When HfI4 adsorbed on a full inhibitor layer of 3-hexyne (bound by hexyne → C6H9* + ½ H2; 3.4 per nm²) on bare W(110) (1.48 nm² cell) is calculated with r²SCAN+rVV10 (remark: not checked against measurements), the molecular adsorption energy (negative if bound) is -0.60 eV.
We ran r²SCAN+rVV10 on the reaction SiCl2(g) → SiCl2* (addition to dangling bonds; the Si atom bridges the two sites) at the two atoms of one dimer (bare Ge and bare Ge) on Ge(001)-(2×1) with all other surface sites capped by Cl (2.56 nm² simulation cell) (remark: this method missed its lab check on barriers; no saddle was found) and found that its activation barrier (from the start of the path) is 0.00 eV.
We ran PBE0-D3(BJ) on r²SCAN+rVV10 geometries on the reaction Si-C + NH3 → Si-NH2 + H-C of one molecule with one Si-C bond in Si32C16O48H32 supercell representing OSG (SiCOH) with one CH2 bridge per three oxygen bridges (scissile bond of 1.86 Å chosen to give a low-energy transition structure, attacked Si center bearing 2 O and 2 C, departing C bearing 2 H and 2 Si, angled 105°, 106° and 126° from that bond) (remark: the glass is a bond-switching model) and found that its calculated gap of the cell at Γ (before the molecule comes) is 7.17 eV, its calculated gap of the cell at Γ (with the molecule beside it, before it reacts) is 6.89 eV, its calculated gap of the cell at Γ (at the transition state) is 4.83 eV and its calculated gap of the cell at Γ (in the product) is 6.96 eV.
We ran ωB97M-V//ωB97X-D3(BJ) on the reaction ReO2(NH2)(g) + e⁻ → ReO2(g) + NH2⁺(g) + 2e⁻ (remark: not checked against measurements) and found that its thermochemical threshold energy at 0 K is 15.83 eV.